monoclinic Al3GaS6 in Cm | r2SCAN+D3(BJ) (remark: doubtful: it includes the strain energy of another functional's geometry) | mixing energy relative to Ga2S3 and Al2S3 in the I41md structure 1.626 meV per atom
monoclinic AlGa3S6 in Cm | LDA (remark: doubtful: it includes the strain energy of another functional's geometry) | mixing energy relative to Ga2S3 and Al2S3 in the I41md structure 1.593 meV per atom